DFT results

DFT (PBEsol) predicts that NaBaBi (F-43m) has an arithmetic mean of the Voigt and Reuss shear moduli of 9.06 GPa, a modulus of elasticity (Hill average) of 23.85 GPa, a second-order elastic constant C11 of 37.51 GPa, a second-order elastic constant C12 of 13.82 GPa and a second-order elastic constant C44 of 7.56 GPa.
DFT (PBEsol) predicts that Ba2CrTeO6 (Fm-3m) (remark: doubtful) has an arithmetic mean of the Voigt and Reuss shear moduli of 81.58 GPa, a modulus of elasticity (Hill average) of 206.7 GPa, a Voigt-Reuss-Hill Poisson ratio ν_VRH of 0.267, a v_L (polycrystal) of 6.158 km s⁻¹, a shear sound speed (polycrystalline) of 3.473 km s⁻¹ and an elastic-constant Debye temperature T_D of 482.9 K.
PET-MAD-S 1.6 (machine-learned potential) predicts that ordered CsNa0.5Li0.5Se (P-4m2) has an arithmetic mean of the Voigt and Reuss shear moduli of 10.77 GPa, a modulus of elasticity (Hill average) of 27.47 GPa, a second-order elastic constant C11 of 36.14 GPa, a second-order elastic constant C12 of 10.41 GPa, a second-order elastic constant C13 of 15.23 GPa and a second-order elastic constant C33 of 29.87 GPa.
PET-MAD-S 1.6 (machine-learned potential) predicts that LaCuIn3 (I4mm) has an arithmetic mean of the Voigt and Reuss shear moduli of 35.10 GPa, a modulus of elasticity (Hill average) of 90.87 GPa, a second-order elastic constant C11 of 121.5 GPa, a second-order elastic constant C12 of 33.83 GPa, a second-order elastic constant C13 of 61.57 GPa and a second-order elastic constant C33 of 107.7 GPa.